zincblende aluminum antimonide, Si dopant on an Al site, [defect] = 1×10²⁰ cm⁻³, q = +1, ignoring scattering from mobile carriers by r²SCAN + T-matrix and Boltzmann transport (remark: this method missed its lab check on dopants that give free carriers; the defect's scattering is probably a little low) -> κ_lat at 300 K with the defect modeled as a pure force-constant perturbation 48.0 W m-1 K-1
C [Fd-3m], La on C's site, charge +1, no free-carrier scattering, 1e20 defects/cm³ by PBEsol (partly with r²SCAN force constants) + T-matrix and Boltzmann transport (remark: the same calculation in r2SCAN missed its lab check on dopants that give free carriers; from a small supercell, whose images affect the defect strongly) -> lattice thermal conductivity (T = 300 K, boundary mean free path Λ_b = 20 nm) 58.5 W m-1 K-1, lattice thermal conductivity (T = 300 K, boundary mean free path Λ_b = 100 nm) 141 W m-1 K-1, lattice thermal conductivity (T = 300 K, boundary mean free path Λ_b = 1000 nm) 234 W m-1 K-1
wurtzite BeO [P63mc], F on O's site, charge +1, no free-carrier scattering, 1e20 defects/cm³, averaged over directions by PBEsol (partly with r²SCAN force constants) + T-matrix and Boltzmann transport (remark: the same calculation in r2SCAN missed its lab check on dopants that give free carriers; the defect's scattering is probably a little low) -> lattice thermal conductivity (T = 300 K, boundary mean free path Λ_b = 20 nm) 48.4 W m-1 K-1, lattice thermal conductivity (T = 300 K, boundary mean free path Λ_b = 100 nm) 115 W m-1 K-1, lattice thermal conductivity (T = 300 K, boundary mean free path Λ_b = 1000 nm) 197 W m-1 K-1
wurtzite AlN [P63mc], Cd on Al's site, charge -1, no free-carrier scattering, 1e20 defects/cm³, averaged over directions by HSE06 (partly with r²SCAN force constants) + T-matrix and Boltzmann transport (remark: the same calculation in r2SCAN missed its lab check on dopants that give free carriers; the defect's scattering is probably a little low; from a small supercell, whose images affect the defect strongly) -> lattice thermal conductivity (T = 300 K, boundary mean free path Λ_b = 20 nm) 29.0 W m-1 K-1, lattice thermal conductivity (T = 300 K, boundary mean free path Λ_b = 100 nm) 59.8 W m-1 K-1, lattice thermal conductivity (T = 300 K, boundary mean free path Λ_b = 1000 nm) 90.5 W m-1 K-1
beta-Ga2O3 [C2/m], Si on Ga's site, tetrahedral Ga site, charge +1, no free-carrier scattering, 1e20 defects/cm³, averaged over directions by PBEsol (partly with r²SCAN force constants) + T-matrix and Boltzmann transport (remark: the same calculation in r2SCAN missed its lab check on dopants that give free carriers) -> lattice thermal conductivity at 300 K with defect scattering from the mass difference only 16.5 W m-1 K-1
4H-silicon carbide [No. 186], S dopant on a C site, 4H, hexagonal carbon site, neutral charge state, defect density 1e20 cm⁻³ by r²SCAN + T-matrix and Boltzmann transport (remark: this method missed its lab check) -> lattice thermal conductivity perpendicular to the c axis at 300 K 254 W m-1 K-1, c-axis lattice thermal conductivity κ_L at 300 K 228 W m-1 K-1
MgO (magnesia) [No. 225], Sr dopant on a Mg site, uncharged by HSE06 (partly with r²SCAN force constants) + T-matrix and Boltzmann transport (remark: the same calculation in r2SCAN missed its lab check) -> lattice thermal conductivity at 300 K for a defect concentration of 1 × 10¹⁷ cm⁻³ 54.8 W m-1 K-1, κ_lat(300 K) at a defect concentration of 1×10¹⁸ cm⁻³ 54.5 W m-1 K-1, κ_lat(300 K) at a defect concentration of 1×10¹⁹ cm⁻³ 51.8 W m-1 K-1, κ_ph (T = 300 K, N_def = 1 × 10²⁰ cm⁻³) 39.8 W m-1 K-1, κ_ph (T = 300 K, n_def = 1 × 10²¹ cm⁻³) 19.1 W m-1 K-1
zinc-blende GaAs [F-43m], K on Ga's site, charge -2, K relaxed off the site, no free-carrier scattering by HSE06 (partly with r²SCAN force constants) + T-matrix and Boltzmann transport (remark: the same calculation in r2SCAN missed its lab check on dopants that give free carriers; the defect's scattering is probably a little low; from a small supercell, whose images affect the defect strongly; rough, as an atom is too loosely held to be harmonic) -> lattice thermal conductivity at 300 K for a defect concentration of 1 × 10¹⁷ cm⁻³ 45.9 W m-1 K-1, κ_lat(300 K) at a defect concentration of 1×10¹⁸ cm⁻³ 43.8 W m-1 K-1, κ_lat(300 K) at a defect concentration of 1×10¹⁹ cm⁻³ 34.1 W m-1 K-1, κ_ph (T = 300 K, N_def = 1 × 10²⁰ cm⁻³) 17.0 W m-1 K-1, κ_ph (T = 300 K, n_def = 1 × 10²¹ cm⁻³) 5.89 W m-1 K-1
monoclinic zirconium dioxide [No. 14], Mg dopant on a Zr site, defects of charge -2, no scattering by free electrons or holes, mean over crystal directions by r²SCAN + T-matrix and Boltzmann transport (remark: this method missed its lab check on dopants that give free carriers; the defect's scattering is probably a little low; the host's anharmonic force constants fit less well than usual) -> lattice thermal conductivity at 300 K for a defect concentration of 1 × 10¹⁷ cm⁻³ 10.8 W m-1 K-1, κ_lat(300 K) at a defect concentration of 1×10¹⁸ cm⁻³ 10.8 W m-1 K-1, κ_lat(300 K) at a defect concentration of 1×10¹⁹ cm⁻³ 10.6 W m-1 K-1, κ_ph (T = 300 K, N_def = 1 × 10²⁰ cm⁻³) 9.23 W m-1 K-1, κ_ph (T = 300 K, n_def = 1 × 10²¹ cm⁻³) 5.33 W m-1 K-1
zincblende aluminum arsenide, F dopant on an As site, 1×10²⁰ cm⁻³ neutral defects, fluorine relaxed off-site into a vacancy–interstitial-like configuration by PBEsol (partly with r²SCAN force constants) + T-matrix and Boltzmann transport (remark: the same calculation in r2SCAN missed its lab check) -> lattice thermal conductivity (T = 300 K, boundary mean free path Λ_b = 20 nm) 5.39 W m-1 K-1, lattice thermal conductivity (T = 300 K, boundary mean free path Λ_b = 100 nm) 9.56 W m-1 K-1, lattice thermal conductivity (T = 300 K, boundary mean free path Λ_b = 1000 nm) 15.6 W m-1 K-1
monoclinic HfO2 [P21/c], W on Hf's site, charge +2, no free-carrier scattering, 1e20 defects/cm³, averaged over directions by HSE06 (partly with r²SCAN force constants) + T-matrix and Boltzmann transport (remark: the same calculation in r2SCAN missed its lab check on dopants that give free carriers; the defect's scattering is probably a little low; the change in the bonds probably reaches beyond the atoms calculated; the host's anharmonic force constants fit less well than usual) -> κ_lat at 300 K with the defect modeled as a pure force-constant perturbation 12.0 W m-1 K-1
zincblende Ge₀.₅Si₀.₅ [No. 216], Ta dopant on a Ge site, ordered cell, 1 × 10²⁰ defects per cm³, each with charge -1 and 2 unpaired electrons, no phonon scattering by free carriers by HSE06 (partly with r²SCAN force constants) + T-matrix and Boltzmann transport (remark: the same calculation in r2SCAN missed its lab check on dopants that give free carriers; leaves out scattering by the defect's spin or reorientation; from a small supercell, whose images affect the defect strongly; the real, disordered material conducts heat much less well) -> lattice thermal conductivity at 300 K with defect scattering from the mass difference only 52.5 W m-1 K-1, κ_lat at 300 K with the defect modeled as a pure force-constant perturbation 54.7 W m-1 K-1
α-gallium(III) nitride, H at an interstitial site, charge state -1, free-carrier scattering neglected, defect concentration 1 × 10²⁰ cm⁻³, directionally averaged by r²SCAN + T-matrix and Boltzmann transport (remark: this method missed its lab check on dopants that give free carriers; the defect's scattering is probably a little low) -> lattice thermal conductivity at 300 K with defect scattering from force-constant changes only (defect mass neglected) 159 W m-1 K-1
zincblende indium(III) arsenide [No. 216], Si dopant on an In site, [defect] = 1×10²⁰ cm⁻³, q = +1, ignoring scattering from mobile carriers by HSE06 (partly with r²SCAN force constants) + T-matrix and Boltzmann transport (remark: the same calculation in r2SCAN missed its lab check on dopants that give free carriers) -> lattice thermal conductivity at 300 K with defect scattering from the mass difference only 22.0 W m-1 K-1
BN (boron nitride) [No. 216], Cr dopant on a B site, q = +1, S = 2/2, without phonon–carrier scattering, n_def = 1×10²⁰ cm⁻³ by HSE06 (partly with r²SCAN force constants) + T-matrix and Boltzmann transport (remark: the same calculation in r2SCAN missed its lab check on dopants that give free carriers; the defect's scattering is probably a little low; leaves out scattering by the defect's spin or reorientation; from a small supercell, whose images affect the defect strongly) -> lattice thermal conductivity (T = 300 K, boundary mean free path Λ_b = 20 nm) 58.1 W m-1 K-1, lattice thermal conductivity (T = 300 K, boundary mean free path Λ_b = 100 nm) 142 W m-1 K-1, lattice thermal conductivity (T = 300 K, boundary mean free path Λ_b = 1000 nm) 245 W m-1 K-1
beta-silicon nitride [No. 176], Sb dopant on a Si site, defect charge -1, off-center Sb resembling an interstitial next to a vacancy, scattering by free carriers excluded, mean over crystal directions by HSE06 (partly with r²SCAN force constants) + T-matrix and Boltzmann transport (remark: the same calculation in r2SCAN missed its lab check on dopants that give free carriers; the defect's scattering is probably a little low; rough, as it's largely extrapolated to long waves; this method makes the pure crystal's conductivity far too high) -> κ_ph (T = 300 K, n_def = 1 × 10²¹ cm⁻³) 21.1 W m-1 K-1